With DFT (r2SCAN), we obtain for a chlorine–phosphorus defect pair (Cl_C–P_C) in 4H-silicon carbide (polytype 4H, defect charge -1, local symmetry C1) an interatomic distance d_P–Si from the defect P, averaged over 4 adjacent Si atoms of 2.120 Å and a total spin magnetic moment of 1 μ_B.